Compound, Space group, Functional, Remark, Formation energy [eV atom⁻¹]
tetragonal ordered ZnSn₀.₅Si₀.₅As₂, I4̄, DFT (PBEsol), -, -0.2
rhombohedral AgFeNi₂, R3̄m, PET-OMat-S (machine-learned potential), -, 0.1
monoclinic BeTe₄Zn₃, Pm, MACE-MPA-0 (machine-learned potential), -, -0.5
monoclinic Ge₂I₆V, C2/m, rVV10, -, -0.7
rhombohedral AlN₅Sc₂Y₂, R3m, DFT (r2SCAN), -, -1.8
tetragonal CaLi₂S₄Si, I4̄2m, DFT (PBEsol), -, -1.4
Sb2S2Te, R3m, TM, doubtful: it includes the strain energy of another functional's geometry, -0.2
tetragonal KLiO, P4/nmm, TPSS, -, -1.4
trigonal Al₂AsGaP₂, P3m1, DFT (PBEsol), -, -0.5
cubic ordered Hf₀.₅Zr₀.₅Rh₂, F4̄3m, r2SCAN-L, -, -0.6
rhombohedral InSc₂Se, R3̄m, PET-MAD-S 1.6 (machine-learned potential), -, -1.1
monoclinic As₅B₃GaIn, Cm, DFT (r2SCAN), -, 0.0
tetragonal LaLi₄Rh₂, I4/mmm, r2SCAN+SOC, -, -0.1
tetragonal InYZr, I4mm, hybrid DFT (HSE06), -, -0.3
Ga2AlIn2As5, R3m, DFT (r2SCAN), -, -0.4
CsCdBi, P4/nmm, DFT (r2SCAN), -, -0.4